Simulation summary

* boron arsenide (F-43m, #216), 30° Shockley partial dislocation, Burgers vector 1/6⟨112⟩, line along ⟨110⟩, glide plane (111), core structure: shuffle set, without the glide set's core column, dipole array with cores 16 Å apart: r²SCAN (remark: not checked against measurements) shortest B-As bond (at the As core) 2.02 Å, longest B-As bond (at the As core) 2.14 Å